Computed values

| Compound | Method | Remark | Single-path hopping rate in the most favourable direction at 25 °C [s⁻¹] | Single-path hopping rate in the most favourable direction at 100 °C [s⁻¹] |
|---|---|---|---|---|
| a single Mg adatom on Pt(111) | transition-state theory on PBEsol with r2SCAN+rVV10's prefactor | the same calculation in r2SCAN+rVV10 missed its lab check on barriers | 1.9e+10 | 5.4e+10 |